At the LAK on r²SCAN geometries level, a Zn atom (bonded to 4 O; to 5 O without the defect; 2.53 Å from the defect) at an O vacancy (charge 0; the missing O was bonded to 1 In, 1 Ga and 1 Zn; nearest metals Ga at 1.6 Å, In at 2.4 Å, Zn at 2.5 Å, Zn at 2.8 Å and In at 3.0 Å) in a-InGaZnO4 model prepared by cooling at 270 K/ps (remark: such values missed their lab check; a learned potential made the glass; it may ionize in a larger cell) shows a quadrupole coupling C_Q of ⁶⁷Zn of 42.5 MHz. At the LAK on r²SCAN geometries level, a Zn atom (bonded to 4 O; 3.58 Å from the defect) at interstitial H (charge +1; as a hydroxyl; nearest metals Ga at 2.3 Å, Zn at 2.6 Å, Ga at 2.7 Å, Zn at 2.9 Å and Zn at 3.1 Å) in amorphous Ga-Zn-O with Ga:Zn = 1:5 (remark: such values missed their lab check; a learned potential made the glass) shows a quadrupole coupling C_Q of ⁶⁷Zn of -16.1 MHz. At the r²SCAN level, a Zn atom (neighbours O at 1.97, 2.02 and 2.07 Å; H at 1.66 Å; nearest metal Zn at 2.60 Å; 1.66 Å from the defect) at interstitial H (charge -1; as H on metal; nearest metals Zn at 1.7 Å, Zn at 1.7 Å, Zn at 2.9 Å, In at 2.9 Å and Zn at 3.1 Å) in amorphous In-Zn-O with In:Zn = 1:3 (remark: such values missed their lab check; a learned potential made the glass; usually not the lowest form at this charge) shows a quadrupole coupling C_Q of ⁶⁷Zn of 16.1 MHz and a field-gradient asymmetry η of 0.53. According to HSE06 on r²SCAN geometries, a Zn atom (bonded to 4 O; 3.13 Å from the defect) at an O vacancy holding one H (charge +1; as H on metal; the missing O was bonded to 2 Ga and 2 Zn; nearest metals Ga at 1.9 Å, Zn at 2.1 Å, Zn at 2.5 Å, Ga at 3.0 Å and Zn at 3.1 Å) in amorphous InGaZnO_x (In/Ga/Zn molar ratio 1/3/6) (remark: such values missed their lab check; a learned potential made the glass) has a quadrupole coupling C_Q of ⁶⁷Zn of -26.7 MHz. According to LAK on r²SCAN geometries, a Zn atom (bonded to 4 O at 1.93 to 2.05 Å) (the lower in coupling of 2 such) in amorphous In-Ga-Zn oxide (In:Ga:Zn = 1:1:2) (defect-free, quenched sample 5) (remark: such values missed their lab check; a learned potential made the glass) has a quadrupole coupling C_Q of ⁶⁷Zn of -14.7 MHz.